{"formula": "LiSbS2", "sg": "C2/c, no. 15", "xc": "an independent-particle absorption spectrum (r2SCAN+rVV10, shifted to HSE06's gap)", "birefringence at a wavelength of 589 nm": 0.160, "index of refraction at 589 nm": 3.56, "theoretical energy of the absorption threshold above the fundamental gap [eV]": 0.39}
{"formula": "GaAlSiO4", "sg": "Pna21, no. 33", "xc": "an independent-particle absorption spectrum (r2SCAN, shifted to HSE06's gap)", "birefringence at a wavelength of 589 nm": 0.124, "index of refraction at 589 nm": 1.86, "theoretical energy of the absorption threshold above the fundamental gap [eV]": 0.26}
{"formula": "SrBr2F", "sg": "I4/mmm, no. 139", "xc": "an independent-particle absorption spectrum (r2SCAN+rVV10, shifted to HSE06's gap)", "birefringence at a wavelength of 589 nm": 0.325, "index of refraction at 589 nm": 1.74, "theoretical energy of the absorption threshold above the fundamental gap [eV]": 2.32}
{"formula": "Cd3W4Se8Br6", "sg": "P312", "xc": "an independent-particle absorption spectrum (r2SCAN+rVV10, shifted to HSE06's gap)", "birefringence at a wavelength of 589 nm": 0.749, "index of refraction at 589 nm": 3.09, "theoretical energy of the absorption threshold above the fundamental gap [eV]": 0.00}
{"formula": "Hg3Nb2O2F8", "sg": "P1, no. 1", "xc": "an independent-particle absorption spectrum (r2SCAN+rVV10, shifted to HSE06's gap)", "birefringence at a wavelength of 589 nm": 1.227, "index of refraction at 589 nm": 2.36, "theoretical energy of the absorption threshold above the fundamental gap [eV]": 0.02}
{"formula": "BaSn2S5", "sg": "Fd-3m", "xc": "an independent-particle absorption spectrum (r2SCAN+rVV10, shifted to HSE06's gap)", "birefringence at a wavelength of 589 nm": 0.000}
{"formula": "SbSI", "sg": "C2/m", "case": "gap: own, wavelength: 589, thickness: 500", "xc": "r2SCAN+D4", "birefringence at a wavelength of 589 nm": 1.386}
{"formula": "CsCuTiSe3", "sg": "Cmc21", "case": "gap: own, wavelength: 589, thickness: 500", "xc": "r2SCAN+rVV10", "birefringence at a wavelength of 589 nm": 0.214}
{"formula": "Ti2SnO5", "sg": "P21/c, no. 14", "xc": "an independent-particle absorption spectrum (r2SCAN, shifted to HSE06's gap)", "birefringence at a wavelength of 589 nm": 0.048, "index of refraction at 589 nm": 2.56, "theoretical energy of the absorption threshold above the fundamental gap [eV]": 0.30}
{"formula": "BaCu2S2", "sg": "I4/mmm, no. 139", "xc": "an independent-particle absorption spectrum (r2SCAN+rVV10, shifted to HSE06's gap)", "birefringence at a wavelength of 589 nm": 0.391, "index of refraction at 589 nm": 2.88, "theoretical energy of the absorption threshold above the fundamental gap [eV]": 0.00}
{"formula": "BaHgTe2", "sg": "I41/amd", "xc": "an independent-particle absorption spectrum (r2SCAN+rVV10, shifted to HSE06's gap)", "birefringence at a wavelength of 589 nm": 0.552, "index of refraction at 589 nm": 3.61, "theoretical energy of the absorption threshold above the fundamental gap [eV]": 0.29}
{"formula": "Ag2TiO3", "sg": "C2/m, no. 12", "xc": "an independent-particle absorption spectrum (r2SCAN, shifted to HSE06's gap)", "birefringence at a wavelength of 589 nm": 0.054, "index of refraction at 589 nm": 2.59, "theoretical energy of the absorption threshold above the fundamental gap [eV]": 0.20}
{"formula": "CsBeAs", "sg": "P63/mmc, no. 194", "xc": "an independent-particle absorption spectrum (r2SCAN+rVV10, shifted to HSE06's gap)", "birefringence at a wavelength of 589 nm": 0.201, "index of refraction at 589 nm": 2.86, "theoretical energy of the absorption threshold above the fundamental gap [eV]": 0.36}
{"formula": "Sn3O4", "sg": "P21/c", "xc": "an independent-particle absorption spectrum (r2SCAN, shifted to HSE06's gap)", "birefringence at a wavelength of 589 nm": 0.133, "index of refraction at 589 nm": 2.42, "theoretical energy of the absorption threshold above the fundamental gap [eV]": 0.38}
{"formula": "KSn2Br5", "sg": "I4/mcm, no. 140", "xc": "an independent-particle absorption spectrum (r2SCAN+rVV10, shifted to HSE06's gap)", "birefringence at a wavelength of 589 nm": 0.123, "index of refraction at 589 nm": 2.38, "theoretical energy of the absorption threshold above the fundamental gap [eV]": 0.27}
{"formula": "Ba4LaSbTe4", "sg": "I4/mmm, no. 139", "xc": "an independent-particle absorption spectrum (r2SCAN+rVV10, shifted to HSE06's gap)", "birefringence at a wavelength of 589 nm": 0.021, "index of refraction at 589 nm": 2.96, "theoretical energy of the absorption threshold above the fundamental gap [eV]": 0.01}
{"formula": "NaSbBr4", "sg": "Pnna", "xc": "an independent-particle absorption spectrum (r2SCAN+rVV10, shifted to HSE06's gap)", "birefringence at a wavelength of 589 nm": 0.100, "index of refraction at 589 nm": 2.31, "theoretical energy of the absorption threshold above the fundamental gap [eV]": 0.04}
{"formula": "CsZnPSe4", "sg": "I222", "xc": "an independent-particle absorption spectrum (r2SCAN+rVV10, shifted to HSE06's gap)", "birefringence at a wavelength of 589 nm": 0.217, "index of refraction at 589 nm": 2.23, "theoretical energy of the absorption threshold above the fundamental gap [eV]": 0.34}
{"formula": "Cs3Nb(O2)4", "sg": "I-42m", "xc": "an independent-particle absorption spectrum (r2SCAN, shifted to HSE06's gap)", "birefringence at a wavelength of 589 nm": 0.066, "index of refraction at 589 nm": 1.75, "theoretical energy of the absorption threshold above the fundamental gap [eV]": 0.19}